DFT results

Q: What does LDA give for Co at the (11-24)[1-100] symmetric tilt grain boundary in hcp Ru (substituting for Ru, 1.55 solute atoms per nm²) (remark: the functionals differ on the solute's moment)?
A: The local magnetic moment on the Co solute is 0.00 μ_B.